Fe(PO4)F (space group C2/c)
functional: r2SCAN+U
field gradient Vzz (Fe): -2.89 ×10²¹ V/m²
field gradient's asymmetry (Fe): 0.54
field gradient Vzz (P): 1.09 ×10²¹ V/m²
field gradient's asymmetry (P): 0.43
field gradient Vzz (F): 11.8 ×10²¹ V/m²
field gradient's asymmetry (F): 0.20